HSE predicts that the N–H complex (N<sub>O</sub>–H<sub>i</sub>) in bixbyite In<sub>2</sub>O<sub>3</sub> (Ia-3) (charge +1, spin 1/2, about C1 symmetry, nucleus: In with 5 O at 2.09 to 2.20 Å and 1 N at 2.55 Å, 2.55 Å from the atom with the most spin) (remark: this charge is never the stable one) has a C<sub>Q</sub>(¹¹⁵In) of -105 MHz, an asymmetry parameter η of 0.75, a Voronoi atomic spin population ρ of 0.013 electrons, a s-projected spin magnetization within the atom's PAW sphere of -0.007 electrons, a p-orbital spin population in the atom's PAW sphere of 0.001 electrons and a d-projected spin magnetization within the atom's PAW sphere of 0.011 electrons.
r2SCAN on HSE06 geometries predicts that the Al–O complex (Al<sub>Ga</sub>–O<sub>i</sub>) in InGaZnO<sub>4</sub> (P2/m) (Ga and Zn ordered in rows, charge +1, spin 1/2, about Cs symmetry, nucleus: In with 6 O at 2.13 to 2.36 Å, 2.36 Å from the atom with the most spin) has a C<sub>Q</sub>(¹¹⁵In) of 200 MHz and a Voronoi atomic spin population ρ of -0.002 electrons.
DD-PBE0 on HSE06 geometries gives the In–vacancy complex (In<sub>Zn</sub>–V<sub>Zn</sub>) in ZnO (charge +1, spin 1, about Cs symmetry, nucleus: In with 4 O at 1.99 to 2.14 Å, part of the defect, 4.57 Å from the atom with the most spin) (remark: the sign means little, as η is near 1) a C<sub>Q</sub>(¹¹⁵In) of 228 MHz.